{"compound": "Al1 O1 Ti3", "space_group": "#63", "method": "MS-B86bl", "remark": "doubtful: it includes the strain energy of another functional's geometry", "formation energy [eV atom⁻¹]": -1.24}
{"compound": "ZrTiN", "space_group": "C2/m", "system": "(010) surface, 4.7 Å film", "method": "PBEsol", "specific surface energy [J/m2]": 2.34}
{"compound": "(010)-oriented Al1 Ga1 N1 Sb1 surface", "space_group": "#9", "system": "11.2 Å slab", "method": "MS1", "remark": "doubtful: it includes the strain energy of another functional's geometry", "specific surface energy [J/m2]": 0.55}
{"compound": "Cd1 Ge1 O4 Zn1", "space_group": "#8", "system": "nitrogen atom occupying an oxygen lattice site (site 4 of 8), 4.17% N doping", "method": "r2SCAN", "a [Å]": 17.02, "b lattice parameter [Å]": 3.205, "c-axis lattice parameter [Å]": 6.091, "mean dopant-site bond length (CN = 4) [Å]": 2.015, "relative variation of the volume per atom [%]": 0.161}
{"compound": "(010)-oriented strontium dioxide surface", "space_group": "#15", "system": "5.7 Å slab", "method": "mBEEF", "VBM depth below vacuum [eV]": 3.00}
{"compound": "Cu1 Pd4 Sn3 Sr2", "space_group": "#115", "method": "r2SCAN+D3(BJ)-ATM", "DOS within ~0.4 eV of EF [states/eV per atom]": 0.488}
{"compound": "Ca4Cd3HgGe4", "space_group": "I-42m", "method": "SG4", "average volume per atom [A^3/atom]": 23.2}
{"compound": "(001)-oriented Ge3 Mo2 surface", "space_group": "#12", "system": "8.0 Å slab", "method": "MACE-MPA-0 (machine-learned potential)", "specific surface energy [J/m2]": 1.45}
{"compound": "Ag2 Mg6 Pt1", "space_group": "#164", "method": "EAM (force field)", "C11 [GPa]": 117.0, "C12 [GPa]": 53.35, "C13 [GPa]": 31.41, "C33 [GPa]": 100.7, "C44 [GPa]": 14.85}
{"compound": "(010)-oriented Ag2 S3 Te1 surface", "space_group": "#9", "system": "11.4 Å slab", "method": "r2SCAN", "EA [eV]": 3.54}
{"compound": "BaSO4", "space_group": "Pnma", "system": "(100) surface, 8.8 Å film", "method": "r2SCAN+D3(BJ)-ATM", "EA [eV]": 0.78}
{"compound": "V4Mo5", "space_group": "I4/mmm", "system": "(100) surface, 9.1 Å film", "method": "PBEsol", "theoretical band gap [eV]": 0.00}
{"compound": "C1 Ge5 Si4 Sn2", "space_group": "#146", "system": "neutral silicon vacancy (next to 4 Ge), 24 atoms per supercell, pure elements as reference", "method": "HSE06", "remark": "doubtful: it includes the strain energy of another functional's geometry", "formation energy [eV]": 1.68}
{"compound": "Ga1 O3 V1", "space_group": "#63", "method": "optB88-vdW", "remark": "not the ground state", "magnetic moment per atom [μ_B/atom]": 0.40}
{"compound": "(100)-oriented Ge2 Pt1 Zr2 surface", "space_group": "#127", "system": "9.8 Å slab", "method": "r2SCAN", "work function [eV]": 3.54}
{"compound": "O1 Sc6 Sn2", "space_group": "#225", "system": "neutral tin vacancy, 36 atoms per supercell, pure elements as reference", "method": "r2SCAN+SOC", "remark": "doubtful: it includes the strain energy of another functional's geometry", "formation energy [eV]": 3.94}
{"compound": "Au5AgGa2", "space_group": "I4/mcm", "system": "neutral Au vacancy (6-fold site), 32-atom cell", "method": "HSEsol", "DOS within ~0.4 eV of EF [states/eV per atom]": 0.221}
{"compound": "1T-TiSe2", "space_group": "P-3m1", "system": "Fe substituting for Ti, 1 in 9", "method": "N12", "DOS within ~0.4 eV of EF [states/eV per atom]": 0.441, "spin polarization P close to the Fermi level [%]": -20.00, "total magnetic moment per cell [μB]": 1.136, "largest on-site spin moment [μB]": 1.210}
{"compound": "C2 Hf4 O1 S1", "space_group": "#12", "method": "OFR2", "DOS within ~0.4 eV of EF [states/eV per atom]": 0.261}
{"compound": "(110)-oriented Hg2 S1 Te1 surface", "space_group": "#122", "system": "4.4 Å slab", "method": "PBEsol", "VBM depth below vacuum [eV]": 5.24}
{"compound": "La5 Nb1 O12 Ta1", "space_group": "#5", "method": "r2SCAN", "formation energy [eV atom⁻¹]": -3.60}
{"compound": "Sb2 Zn1 Zr6", "space_group": "#189", "method": "LDA", "remark": "doubtful: it includes the strain energy of another functional's geometry", "formation energy [eV atom⁻¹]": -0.56}
{"compound": "C1 Ti1 Zr2", "space_group": "#187", "method": "MS-B86bl", "remark": "doubtful: the average over energy may be far from the value at the Fermi level itself, and can even change the other way", "DOS within ~0.4 eV of EF [states/eV per atom]": 0.814}
{"compound": "Se5 Te1 V3", "space_group": "#8", "method": "rMS-RPBEl", "remark": "doubtful: it includes the strain energy of another functional's geometry", "formation energy [eV atom⁻¹]": -0.58}
{"compound": "Ge1 Sn1", "space_group": "#115", "method": "MS-PBEl", "DOS within ~0.4 eV of EF [states/eV per atom]": 0.117}
{"compound": "Cu6 Pt1 Rh1", "space_group": "#123", "system": "palladium atom occupying a rhodium lattice site, 1 of 4 replaced", "method": "r2SCAN", "DOS within ~0.4 eV of EF [states/eV per atom]": 0.601}
{"compound": "2H-niobium(IV) telluride", "system": "neutral native tellurium interstitial, simulation box of 24 atoms", "method": "rVV10", "DOS within ~0.4 eV of EF [states/eV per atom]": 0.521}
{"compound": "Al1 Hf1 Pt6", "space_group": "#123", "method": "HSE06", "DOS within ~0.4 eV of EF [states/eV per atom]": 0.389}
{"compound": "(001)-oriented B19 WIr surface", "system": "19.2 Å slab", "method": "PET-OMat-S (machine-learned potential)", "specific surface energy [J/m2]": 2.46}
{"compound": "Ga4 S1 Se3", "space_group": "#12", "method": "PBEsol+D3(BJ)", "hole effective mass (harmonic mean over directions) [m0]": 0.297}
{"compound": "(100)-oriented Bi2 Br2 Mg1 Mn1 S4 surface", "space_group": "#12", "system": "12.5 Å slab", "method": "HISS", "remark": "not the ground state", "magnetic moment per atom [μ_B/atom]": 0.50}
{"compound": "Hf5 S1 Se9", "space_group": "#8", "system": "2D slab, 2-layer stack", "method": "HSEsol", "theoretical band gap [eV]": 1.21}